the gas-phase dissociative electron attachment e⁻ + AsH2(NMe2) → AsH2 + NMe2⁻; B2GP-PLYP-D3(BJ)//ωB97X-D3(BJ) (remark: not checked against measurements); thermochemical threshold energy at 0 K: 1.82 eV
BBr<sub>3</sub> + HI → BBr<sub>2</sub>I + HBr TS (protolysis, gas phase), singlet-state reaction; ωB97X-D3(BJ); H-Br distance (forming bond): 1.71 Å; H-Br Mayer bond order (forming bond): 0.44
clean Mo(110) surface, C atom (bonded to 3 H and C) of intact adsorbed RuCpEt(CO)2, at a coverage of 0.89/nm²; RPBE ΔSCF on r2SCAN+rVV10 geometries (remark: not checked against measurements); core-level C 1s binding-energy shift (relative to C bonded to 3 H and C in gaseous RuCpEt(CO)2, after adding the adsorbate-free surface's work function): -0.99 eV
gaseous WO2Br, name: bromodioxotungsten; ωB97M-V without VV10//ωB97X-D3(BJ) (remark: not checked against measurements); mean static electronic polarizability: 9.62 Å³
InGaZnO<sub>4</sub> (amorphous), O atom (bonded to 1 In, 1 Ga and 2 Zn; 3.95 Å from the defect) at an O vacancy holding one H (charge +1; as H on metal; the missing O was bonded to 1 In, 1 Ga and 2 Zn; nearest metals Ga at 1.9 Å, Zn at 2.3 Å, Zn at 2.4 Å, In at 2.5 Å and Zn at 3.2 Å); DFT-r2SCAN (remark: such values missed their lab check; a learned potential made the glass; the sign means little, as η is near 1); quadrupole coupling C_Q of ¹⁷O: 3.13 MHz; field-gradient asymmetry η: 0.90
nickel disilicide [#225], unsupported (111) film with a thickness of 0.62 nm, made, 6-atomic-layer slab, both surfaces Si-terminated, unrelaxed spacing of 0.78 Å to the subsurface Ni layer, ordered H adlayer (8 atoms/nm²) on the top surface, T = 300 K, transport along [1-21]; PBEsol on rescaled r2SCAN geometries (remark: not checked against measurements); ballistic conductance per width (Fermi level shifted by -0.2 eV): 6.35 G₀/nm; ballistic conductance per width (Fermi level shifted by -0.1 eV): 6.13 G₀/nm; ballistic conductance per width (Fermi level shifted by +0.1 eV): 3.66 G₀/nm; ballistic conductance per width (Fermi level shifted by +0.2 eV): 3.22 G₀/nm
polar Pca2₁ phase of Hf<sub>0.5</sub>Zr<sub>0.5</sub>O<sub>2</sub> with 6.25 cat.% Lu and 6.25 cat.% Ta, zero external stress, one Hf<sub>14</sub>Zr<sub>14</sub>Lu<sub>2</sub>Ta<sub>2</sub>O<sub>64</sub> SQS supercell, one domain, index 1 for the long axis and 3 for the polar axis, pointing along P relative to fluorite; DFT (LDA) (remark: not checked against measurements); elastic constant C11: 410 GPa; elastic constant C22: 402 GPa; elastic constant C33: 383 GPa; elastic constant C23: 136 GPa; elastic constant C13: 131 GPa; elastic constant C12: 167 GPa
gas-phase oxidative addition of H2O to RhCl(PF3) to form RhH(OH)Cl(PF3); transition-state theory with Eckart tunneling on PW6B95-D3(BJ)//ωB97X-D3(BJ) (remark: the same calculation in ωB97M-V missed its lab check on rates; needs a change of spin, so may be far slower; may be far slower at low pressure); log10 of the rate constant in cm³ molecule⁻¹ s⁻¹ (100 °C, singlet path, high-pressure limit): -17.9; log10 of the rate constant in cm³ molecule⁻¹ s⁻¹ (200 °C, singlet path, high-pressure limit): -17.1; log10 of the rate constant in cm³ molecule⁻¹ s⁻¹ (300 °C, singlet path, high-pressure limit): -16.4; log10 of the rate constant in cm³ molecule⁻¹ s⁻¹ (400 °C, singlet path, high-pressure limit): -15.9
tantalum mononitride [#189], interstitial fluorine atom (F<sub>i</sub>), F<sub>2</sub> partial pressure of 1 bar, provided no compound precipitates; RPBE on rescaled r2SCAN geometries (remark: not checked against measurements; beyond the dilute limit, so only a formal value); log10 of the solubility in F atoms per host atom (100 °C): -0.8
non-crystalline Ga-Zn oxide of metal composition Ga:Zn = 1:1, O atom (bonded to 1 Ga and 3 Zn; 2.66 Å from the defect) at interstitial H (charge -1; as H on metal; nearest metals Zn at 1.6 Å, Ga at 2.6 Å, Zn at 2.6 Å, Zn at 3.0 Å and Ga at 3.1 Å); DFT-r2SCAN (remark: such values missed their lab check; a learned potential made the glass; usually not the lowest form at this charge); quadrupole coupling C_Q of ¹⁷O: 1.96 MHz; field-gradient asymmetry η: 0.54
hydroxylated (-111) surface of monoclinic HfO<sub>2</sub> with 2.3 terminal and 2.3 bridging OH groups per nm², Cl atom (bonded to Hf of the surface; accepting an H bond from O) of reacted SiCl4 (split into Cl3Si (on Hf and O) and Cl (on Hf)), at a coverage of 0.76/nm²; r2SCAN+rVV10 (remark: other products may be lower); bond length Cl-Hf (to the surface): 2.53 Å; hydrogen-bond length from H to its acceptor (accepted from O): 2.13 Å; height above the adsorbate-free surface's top heavy atom: 0.8 Å
oxygen vacancy with added hydrogen and fluorine near the interface between amorphous SiO<sub>2</sub> and amorphous InGaZnO<sub>4</sub> (model 2), depth in a-InGaZnO<sub>4</sub> = 2.3 Å, relative to interface 1; DFT-r2SCAN (remark: one site in one model; the defect moves or rebonds away from this site; an unsure charge correction; a lower structure may be missing; not checked against measurements); passivation reaction energy (negative if exothermic) exchanging atoms with H2 molecules and F2 molecules (Fermi level at mid-gap of amorphous InGaZnO4): -3.58 eV; passivation reaction energy (negative if exothermic) from HF (Fermi level at mid-gap of amorphous InGaZnO4): -0.76 eV
pristine Ge(001)(2×1), band of the twist of SiH2 bonded to Ge and Si (mixed with the rock of SiH3 bonded to Si; wag of SiH2 bonded to Ge and Si; one mode per cell) at the reacting site after the step Si2H6(g) → Si2H5* + H* (at neighbouring atoms of two dimers in one row (bare Ge and bare Ge)), simulation cell of 2.6 nm²; rev-vdW-DF2 (remark: the product may have lower forms); harmonic wavenumber: 644 cm-1
amorphous indium gallium zinc oxide (In:Ga:Zn = 2:3:1 in atomic ratio) with interstitial hydrogen, realization no. 7 of the 174-atom cell; DD-PBE0 (remark: a learned potential made the glass; the activation energy is too high, to judge by measurements); long-range migration barrier from the deepest site (charge +1): 1.47 eV
nitrogen incorporated at one Al lattice site 5.3 Å beneath the Al<sub>3</sub>Ta(110) surface (Al-terminated), N moves off-site on relaxation; rev-vdW-DF2 (remark: this method missed its lab check on pure metals); substitution energy (N taken from gaseous NH3 minus 3/2 H2, Al returned to solid Al): 2.22 eV
gas-phase reaction RuCpEt(CO)2 + HF → RuEtF(CO)2 + CpH; transition-state theory on CCSD(T)//PBE0-D3(BJ) (remark: not checked against measurements; the saddle lies below the separated products; the barrier from the reactants' complex may be much higher); log10 of the rate per molecule in s⁻¹ under 100 Pa of the co-reactant (200 °C): -10.9; log10 of the rate per molecule in s⁻¹ under 100 Pa of the co-reactant (300 °C): -8.6; log10 of the rate per molecule in s⁻¹ under 100 Pa of the co-reactant (400 °C): -6.9
rutile-phase TiO<sub>2</sub> with 1 substitutional Hf on the Ti sublattice per 8-formula-unit supercell, coherent (110) epilayer on SnO<sub>2</sub>, space group P1, axes referred to the ideal rutile cell, a ≤ b; DFT-PBEsol (remark: the same calculation in PBEsol on the r2SCAN+rVV10 structure missed its lab check; functionals give different space groups; for one orientation of the dopants); optical permittivity along a: 6.29; optical permittivity along b: 6.28; optical permittivity along c: 6.98
amorphous oxide with a metal composition of In:Ga:Zn = 1:1:2, O atom (bonded to 1 In and 3 Zn at 1.88 to 2.38 Å), defect-free quenched configuration #6; DFT-r2SCAN (remark: such values missed their lab check; a learned potential made the glass); quadrupole coupling C_Q of ¹⁷O: 1.11 MHz; field-gradient asymmetry η: 0.26
reaction Co(acac)2(g) + 2 SiH2I2(g) → CoSi2(s) + 2 CH3CCH(g) + 2 HCHO(g) + 2 CO(g) + H2(g) + 4 HI(g), acac: acetylacetonate; ωB97M-V with measured sublimation enthalpies and rev-vdW-DF2's formation energy of the solid (remark: this method missed its lab check); reaction enthalpy at 298 K: 8.15 eV
one W atom on free-standing monolayer 1H-MoTe2 with one Te vacancy in the upper face, where it lands from above; r2SCAN+rVV10 (remark: this method missed its lab check); height above the sheet's mid-plane: 1.02 Å
Ru(0001) (bare) versus SiOCH, represented by methylated amorphous SiO<sub>2</sub> with 2.8 Si–CH<sub>3</sub> and 1.4 OH per nm², initial uptake of bis(cyclopentadienyl)ruthenium after the inhibitor (dimethylamino)trimethylsilane (100 Pa; a full layer wherever it stays), precursor pressure at the surface 10 Pa; transition-state theory on optB88-vdW//r2SCAN+rVV10 (no better than guessing on published processes) (remark: r2SCAN+rVV10 missed its lab check on sticking probabilities; first steps on ideal surfaces, not a film's selectivity; one patch of a glass that a learned potential made; the slab may have a lower form; this approach missed its lab check on selectivity; uptake on Ru(0001) may be too high); log10 of the uptake rate on Ru(0001) over that on SiOCH (150 °C): 22.4; log10 of the uptake rate on Ru(0001) over that on SiOCH (250 °C): 17.2; log10 of the uptake rate on Ru(0001) over that on SiOCH (350 °C): 13.8
zirconium disilicide [#63], zirconium on the silicon site (ZrSi), Wyckoff multiplicity 4, site symmetry m2m, lowest such form found; r2SCAN + dilute-defect thermodynamics with r2SCAN vibrations (remark: not checked against measurements); log10 of the equilibrium concentration per lattice site at 400 °C (stoichiometric crystal): -28.2; log10 of the equilibrium concentration per lattice site at 400 °C (0.2 at.% excess Si): -36.8; log10 of the equilibrium concentration per lattice site at 400 °C (0.2 at.% excess Zr): -11.0
single gas-phase pair of neutral Ne and Cr atoms, pair energy minus the sum of the isolated-atom energies, lowest state found; scalar-relativistic ωB97M-V (remark: not checked against measurements); interaction energy (0.125 Å apart): 11703.3 eV; interaction energy (0.15 Å apart): 8490.7 eV; interaction energy (0.2 Å apart): 4845.0 eV; interaction energy (0.25 Å apart): 3018.4 eV; interaction energy (0.3 Å apart): 2024.7 eV; interaction energy (0.35 Å apart): 1430.3 eV
an isolated pair of neutral V and W atoms, lowest electronic state found, spin-unrestricted; scalar-relativistic r2SCAN (remark: spin-contaminated, so the true ground state's may differ); net number of unpaired spins (1.8 Å apart): 1; net number of unpaired spins (2 Å apart): 1